DFT results

r²SCAN predicts that Sc2Pt2GaGe3 in Cm has a mean Bader basin volume (Sc) of 11.4 Å³, a mean Bader basin volume (Pt) of 23.1 Å³, a mean Bader basin volume (Ga) of 16.5 Å³ and a mean Bader basin volume (Ge) of 17.9 Å³.